DFT results

Task: estimate the optB88-vdW//rev-vdW-DF2 result for Ir(CH₂CHCH₂)(CO)₂* → Ir(CO)₂* + CH₂CHCH₂* on Ir(100) (remark: the same calculation in rev-vdW-DF2 missed its lab check).
Answer: transition-state energy relative to the adsorbed reactant 0.22 eV